Simulation summary

## CuAlSiO₄ (Imma, orthorhombic)
HSE06 hybrid DFT results
calculated minimum direct band gap: 2.241 eV